{"formula": "ordered Sn0.5Si0.5As", "sg": "I-42d", "xc": "r²SCAN", "calculated density [g/cm^3]": 5.060, "avg. NN distance rNN [Å]": 2.504, "a-axis lattice constant [Å]": 6.798, "c-axis length [Å]": 8.425, "mean distance d_avg of the 4 nearest atoms from the Sn site [Å]": 2.930}
{"formula": "ordered W0.75Mo0.25S0.5SeTe0.5", "sg": "P3m1", "xc": "HLE17", "remark": "doubtful", "computed band gap [eV]": 0.0}
{"formula": "ordered Rb0.5K0.5Br0.5I0.5", "sg": "P4/mmm", "xc": "LDA", "C13 [GPa]": 3.54, "C33 [GPa]": 40.57, "C44 [GPa]": 3.64, "VRH Poisson's ratio": 0.296, "longitudinal sound speed in the polycrystalline material [km/s]": 2.775, "polycrystalline transverse sound velocity [km/s]": 1.494}
{"formula": "magnesium copper phosphide (MgCu4P2)", "sg": "R-3m", "case": "+2% strain applied along the [11-20] axis", "xc": "r²SCAN", "atomic volume [Å³ per atom]": 14}
{"formula": "Sn3S2Te4", "sg": "P3m1", "case": "+4.5% strain applied along the [11-20] axis", "xc": "HSE06+D3(BJ)", "computed band gap [eV]": 0.0}
{"formula": "intermetallic USn", "sg": "R-3m", "case": "+1.6% strain applied along the [0001] axis", "xc": "PBEsol", "a-axis lattice constant [Å]": 3.074, "c-axis length [Å]": 16.81, "calculated density [g/cm^3]": 12.93, "avg. NN distance rNN [Å]": 3.074, "shortest Sn nearest-neighbour distance [Å]": 3.074, "distance from tin to the furthest atom in its first coordination sphere [Å]": 3.316}
{"formula": "hafnium zirconium platinum arsenide (HfZr2Pt4As4)", "sg": "Pm", "xc": "LDA", "atomic volume [Å³ per atom]": 17}
{"formula": "yttrium copper lead sulfide (YCuPbS3)", "sg": "P2_1/m", "xc": "LDA", "remark": "doubtful: it includes the strain energy of another functional's geometry", "E_form [eV per atom]": -1.2}
{"formula": "HgSbAs", "sg": "R3m", "xc": "TM", "DOS within ~0.2 eV of EF [states/eV per atom]": 0.236, "average vF [10⁵ m/s]": 6.331}
{"formula": "strontium tungsten fluoride (SrWF6)", "sg": "Fm-3m", "xc": "WC", "E_form [eV per atom]": -2.9}
{"formula": "BiAc2Li4Cs2Sb3", "sg": "Cm", "xc": "HSE06", "computed band gap [eV]": 1.2}
{"formula": "In4AsP3S8Se8", "sg": "C2", "xc": "PET-OMat-S (machine-learned potential)", "atomic volume [Å³ per atom]": 29}